{"compound": "ordered CdTe0.75S0.25(001) slab", "space_group": "Pmm2", "method": "r2SCAN+rVV10", "surface formation energy [J/m^2]": 0.49}
{"compound": "Ni6MoSi(331) slab", "space_group": "Fm-3m", "method": "r2SCAN", "surface formation energy [J/m^2]": 2.21}
{"compound": "ordered In0.5Al0.5Sb(010) slab", "space_group": "Pna2_1", "method": "r2SCAN+rVV10", "surface formation energy [J/m^2]": 0.59}
{"compound": "ordered InTe0.5Se0.5(11-24) slab", "space_group": "P-6m2", "method": "r2SCAN+rVV10", "surface formation energy [J/m^2]": 0.60}